Computed values

DFT (PBEsol) predicts that N at an interstitial site (N_i) in cubic BP (charge state -1) (remark: from a small supercell, whose images affect the defect strongly) has a shortest N–B interatomic distance of 1.41 Å, a shortest N–P interatomic distance of 1.58 Å, a N–P distance to the 2nd nearest P atom of 2.19 Å and a N–B distance to the 2nd nearest B atom of 2.39 Å. r2SCAN meta-GGA predicts that a freestanding 0.46-nm-thick (111)-oriented thin film of cubic Mo3Al (space group Pm-3n) (7 atomic layers, Al-terminated on both sides, T = 300 K, transport along [10-1], projected onto atomic spheres) has a relative contribution of atomic layer 5 from the top (aluminum) to the ballistic conductance of 0.9 %. collision-limit rate theory on PW6B95-D3(BJ)//ωB97X-D3(BJ) predicts that the gas-phase protolysis Sc(NH2)2Br + NH3 → Sc(NH2)3 + HBr (remark: the same calculation in ωB97M-V missed its lab check on rates; no saddle was found, and the real rate may be far lower; the pair may be trapped as a complex) has an upper bound on log10(k_∞/cm³ molecule⁻¹ s⁻¹) at 100 °C of -27.7, an upper bound on log10(k_∞/cm³ molecule⁻¹ s⁻¹) at 200 °C of -23.8, an upper bound on log10(k_∞/cm³ molecule⁻¹ s⁻¹) at 300 °C of -21.2 and an upper bound on log10(k_∞/cm³ molecule⁻¹ s⁻¹) at 400 °C of -19.4. HSE06 ΔSCF on r²SCAN+rVV10 geometries gives a C atom (bonded to 3 H and C; one of 4 alike) of intact adsorbed Zr(NEtMe)4 on dehydrated a-SiO2 (strained, exposed Si sites, 1.4 free OH nm⁻²) (θ = 0.69 nm⁻²) (remark: its lab check passed, but had no case like this; one small patch, and a learned potential made the glass; the surface is metastable, as it has a lower form; at best metastable, as a reacted form is lower) a C 1s core ionization energy (relative to the vacuum level of the surface with no adsorbate, calibrated using one experimental peak) of 290.18 eV. RPBE//r²SCAN+rVV10 gives β-Si3N4(10-10) with 4.5 NH2 and 4.5 NH per nm², after adsorbing 4.5 HF per nm² (1.32 nm² cell) a change in vacuum level on surface modification, aligned to the potential in the slab interior of 0.27 eV. r²SCAN ΔSCF on r²SCAN+rVV10 geometries gives a C atom (in a molecule with no bond to the surface; bonded to 3 H and O; 3.7 Å above the adsorbate-free surface's top heavy atom; one of 3 alike) of intact adsorbed Hf(OMe)4 on 1 ML H(fcc)/Ru(0001) (θ = 0.99 nm⁻²) (remark: not checked against measurements; the hole is probably overscreened in this small cell) a core-level C 1s binding-energy shift (relative to C bonded to 3 H and O in gaseous Hf(OMe)4, after adding the adsorbate-free surface's work function) of -1.00 eV and a final-state (screening) part of the C 1s shift (relative to C bonded to 3 H and O in gaseous Hf(OMe)4, after adding the adsorbate-free surface's work function) of -1.61 eV. DD-PBE0 on HSE06 geometries gives C on O's site next to Mg on Zr's site in monoclinic ZrO2 (space group P21/c) (charge -1, spin 1/2, on the O site with 3 Zr at a mean 2.09 Å, about C1 symmetry, nucleus: O with 1 C at 1.40 Å, 1 Mg at 2.05 Å and 2 Zr at 2.12 to 2.53 Å, 1.4 Å from the atom with the most spin) (remark: this charge is never the stable one) a Fermi contact hyperfine coupling a_iso of ¹⁷O of -13.6 MHz, a ¹⁷O anisotropic HFCC A_aniso (A∥ = A_iso + 2A_aniso) of -22.8 MHz, a C_Q(¹⁷O) of -6.28 MHz and a N↑ − N↓ in the atom's Voronoi cell of 0.134 electrons. harmonic transition-state theory on optB88-vdW//rev-vdW-DF2 gives the bond scission of adsorbed Al(CH3)Cl2 that gives Al(CH3)Cl* and Cl* on cobalt (0001) (remark: the same calculation in rev-vdW-DF2 missed its lab check on barriers; further bonds break past the saddle) a log10 of the probability of reaction per surface impingement from the gas at 300 °C of 0.0. HSE06 hybrid DFT predicts that the complex formed by interstitial O and Al-site Hf (O_i–Hf_Al) in corundum (Al2O3) (charge +2, spin 1/2, about C1 symmetry, nucleus: Hf with 7 O at 1.98 to 2.45 Å, part of the defect, 2.45 Å from the atom with the most spin) has a N↑ − N↓ in the atom's Voronoi cell of -0.003 electrons and an atomic d spin population ρ_d (PAW sphere) of -0.002 electrons. r²SCAN on HSE06 geometries predicts that the complex formed by interstitial N and Al-site B (N_i–B_Al) in w-AlN (charge +1, spin 1, about Cs symmetry, nucleus: Al with 4 N at 1.84 to 2.02 Å, 2.02 Å from the atom with the most spin) (remark: the ground state is unsure) has a quadrupole coupling constant C_Q(²⁷Al) of 18.3 MHz and a N↑ − N↓ in the atom's Voronoi cell of 0.020 electrons. HSE06 hybrid DFT predicts that C on O's site with added H near the interface of amorphous Al2O3 on amorphous InGaZn4O7 (6.6 Å into the amorphous InGaZn4O7 from interface 1) (remark: one site in one model) has a total spin magnetization in charge state +3 of 0.00 Bohr magnetons. LAK ΔSCF on r²SCAN geometries gives an O atom (neighbours Ga at 1.93 Å (which has 4 O), In at 2.08 Å (5 O), In at 2.23 Å (6 O); 1.95 Å from the defect) at an O vacancy (charge +2; the missing O was bonded to 3 In and 1 Zn; nearest metals In at 2.1 Å, In at 2.4 Å, In at 2.7 Å, Zn at 2.8 Å and Zn at 3.4 Å) in amorphous In-Ga-Zn oxide (In:Ga:Zn = 2:1:3) (remark: not checked against measurements; a learned potential made the glass; includes a lasting rearrangement of the glass; without the cell's charged background, about 0.2 eV higher per unit of positive charge) an O 1s binding energy relative to the average for oxygen in the defect-free film of 0.32 eV.